Compound; System; Functional; Remark; Result
Si(100)-(2×1) with Cl-saturated dimers (1 Cl on each dimer Si); one impact of a neutral 50 eV Ar atom, incident at 55° from the normal, on a line that passes 1.76 Å from Cl 1.9 Å above the top and 0.50 Å from Cl 1.9 Å above the top, slab at 0 K, depths below the host's highest atom, negative above it; r2SCAN molecular dynamics; one trajectory, not a mean; "r(projectile–nearest atom) at t = 26.6 fs 2.38 angstrom; r(projectile–nearest atom) at t = 31.1 fs 1.86 angstrom; r(projectile–nearest atom) at t = 37.6 fs 1.43 angstrom; r(projectile–nearest atom) at t = 66.6 fs 3.77 angstrom; r(projectile–nearest atom) at t = 99.3 fs 3.71 angstrom; r(projectile–nearest atom) at t = 121.6 fs 4.11 angstrom"
clean (100) surface of tungsten; one impact of a neutral 15 eV He atom, incident along the normal, on a line that passes 0.70 Å from W at the top and 1.57 Å from W 1.5 Å below the top, slab at 0 K, depths below the host's highest atom, negative above it; r2SCAN molecular dynamics; one trajectory, not a mean; "r(projectile–nearest atom) at t = 16.6 fs 2.19 angstrom; r(projectile–nearest atom) at t = 24.4 fs 2.22 angstrom; r(projectile–nearest atom) at t = 32 fs 2.34 angstrom; r(projectile–nearest atom) at t = 42 fs 2.97 angstrom; r(projectile–nearest atom) at t = 49.4 fs 3.71 angstrom"